DFT results

| Formula | Symmetry | Method | Calculated band gap [eV] |
|---|---|---|---|
| Ag₆Cu₆Sb₄TeSe₁₂ | I-43m, No. 217 | r2SCAN+rVV10 | 0.00 |
| InSbTe₂ | R-3m, No. 166 | HSE06 hybrid DFT | 0.00 |
| Ba₂Zr₆PCl₁₇ | I4/m, No. 87 | HSE06 hybrid DFT | 0.84 |
| Y₂Cu₃ZnGe₄ | P-4m2, No. 115 | r2SCAN meta-GGA | 0.00 |